YNbO4 [P2/c], neutral Y self-interstitial, 24-atom supercell
functional: r2SCAN+D3(BJ)
net spin moment of the cell: 1 μB
largest spin moment on one atom: 0.242 μB

rhombohedral AlF3, neutral F self-interstitial, 32-atom supercell
functional: PBEsol+D3(BJ)
net spin moment of the cell: 1 μB
largest spin moment on one atom: 0.768 μB

spinel CdAl2Se4, neutral Cd vacancy, 28-atom supercell
functional: DFT (LDA)
remark: doubtful: the moment doesn't fit the electron count, so bands are partly filled on this k-mesh
net spin moment of the cell: 1.252 μB
largest spin moment on one atom: 0.190 μB

Na2TaNbO6 [R3], neutral Ta interstitial, 40-atom cell
functional: RPBE
net spin moment of the cell: 1 μB
largest spin moment on one atom: 0.673 μB

ordered Ge0.25Si0.75 [P3m1], neutral Ge vacancy (site 3 of 4), 48-atom supercell
functional: DFT-PBEsol
remark: doubtful
net spin moment of the cell: 0.480 μB
largest spin moment on one atom: 0.039 μB

BaSrTi2O6 [R3m], neutral Ti vacancy (site 2 of 2), 30-atom cell
functional: DFT-PBEsol
remark: doubtful
net spin moment of the cell: 4 μB
largest spin moment on one atom: 0.723 μB

ordered AlAs0.5P0.5 [P3m1], neutral Al on the P site (site 1 of 2), 32-atom supercell
functional: DFT-PBE
remark: doubtful: the moment doesn't fit the electron count, so bands are partly filled on this k-mesh
net spin moment of the cell: 0.620 μB
largest spin moment on one atom: 0.066 μB

ordered SnS1.25Se0.75 [R3m], Ga incorporated on the Sn sublattice (next to 4 S and 2 Se), 12.5% Ga-doped
functional: DFT-PBEsol
remark: doubtful
net spin moment of the cell: 0.917 μB
largest spin moment on one atom: 0.115 μB